crystal & symmetry & system & theory & lattice thermal conductivity [W m-1 K-1] & κL (isotopically pure) [W m-1 K-1] & lattice thermal conductivity at a grain size of 100 nm [W m-1 K-1] & lattice thermal diffusivity [mm²/s] & volumetric heat capacity at constant volume [MJ/(m³ K)] & heat-capacity-weighted anharmonic linewidth-to-frequency ratio in percent \\
\hline
LaInTeO6 & P-31c & calculated at 600 K & DFT (r2SCAN) & 3.0 & 3.0 & 2.4 & 1.1 & 2.66 & 3.0 \\